Calculated properties

1. TlBi3O4Br2 [Amm2]: DFT (r2SCAN) bulk modulus 41 GPa
2. Nb2RuB2 [P4/mnc]: DFT (r2SCAN) bulk modulus 283 GPa
3. KTa2Te4 [Pmm2]: r²SCAN+rVV10 bulk modulus 35 GPa
4. Sc8RuAg2 [C2/m]: DFT (r2SCAN) bulk modulus 78 GPa